{"formula": "ordered Cd0.75Hg0.25S", "sg": "P-43m, no. 215", "xc": "DFT-LDA", "HgS–CdS mixing energy (F-43m endmembers as reference) [meV per atom]": 2.532}
{"formula": "ordered Cd0.5Hg0.5S", "sg": "P-4m2, no. 115", "xc": "DFT-LDA", "HgS–CdS mixing energy (F-43m endmembers as reference) [meV per atom]": 4.054}